Calculated properties

According to PET-OMAD-S (machine-learned potential), Au3AlRh2S6 (space group C2/m) has an E_f of -0.54 eV atom⁻¹.
At the DFT (PBEsol) level, NaVNiAs2 (space group I-4m2, #119) shows an E_f of -0.41 eV atom⁻¹.
According to r2SCAN meta-GGA, TaNbMn (space group Imma, #74) (remark: doubtful) has an E_f of 0.06 eV atom⁻¹.
At the r2SCAN+rVV10 level, ZrGeO4 (space group I41md) (remark: doubtful: it includes the strain energy of another functional's geometry) shows an E_f of -2.76 eV atom⁻¹.
At the MACE-MPA-0 (machine-learned potential) level, HIrSSe (space group R3m, #160) shows an E_f of -0.29 eV atom⁻¹.
At the SCAN+rVV10 level, SrSn5Te6 (space group C2/m, #12) (remark: doubtful: it includes the strain energy of another functional's geometry) shows an E_f of -0.47 eV atom⁻¹.
At the PET-OMat-S (machine-learned potential) level, Co4Ni (space group I4/m, #87) shows an E_f of 0.01 eV atom⁻¹.
According to DFT-LDA, aluminum arsenate (space group Cmmm, #65) (remark: doubtful: it includes the strain energy of another functional's geometry) has an E_f of -2.38 eV atom⁻¹. As measured, AlAsO4 (P3121) has a formation enthalpy of -1431.1 kJ/mol (298.15 K).
According to DFT (PBEsol), Zr4N3 (space group I4/mmm, #139) has an E_f of -1.69 eV atom⁻¹.
According to MACE-MPA-0 (machine-learned potential), BaSrNi4 (space group Immm, #71) has an E_f of 0.06 eV atom⁻¹.
According to PET-MAD-S 1.6 (machine-learned potential), Ag2Zn3Al (space group R-3m, #166) has an E_f of -0.02 eV atom⁻¹.
According to r2SCAN+SOC, Li2ZnGeSe4 (space group I-42m, #121) has an E_f of -0.89 eV atom⁻¹.